{"compound": "Cr8Ru", "space_group": "#139", "system": "neutral Cr vacancy defect (Vac_Cr) (14-fold site), Ru-rich case, periodic cell with 27 atoms", "method": "MACE-MPA-0 (machine-learned potential)", "E_form [eV]": 2.3}